When orthorhombic rubidium magnesium vanadium oxide RbMgVO4 (space group Pnma) is calculated with r2SCAN, the net moment is 0.00 μB/atom.